Computed values

vacancy-compensated Ag-doped Pca2₁ Hf₀.₅Zr₀.₅O₂, Ag on 6.25% of cation sites and vacancies on 4.69% of O sites (zero stress, one Hf₁₅Zr₁₅Ag₂O₆₁ special quasirandom structure (SQS)) was studied in r2SCAN+rVV10, where its effective coordination number around Ag equals 4.6, its mean interatomic distance from Ag to its bonded neighbors equals 2.375 Å, its effective coordination number around Hf equals 6.5, its mean interatomic distance from Hf to its bonded neighbors equals 2.117 Å, its effective coordination number around Zr equals 6.5 and its mean interatomic distance from Zr to its bonded neighbors equals 2.139 Å.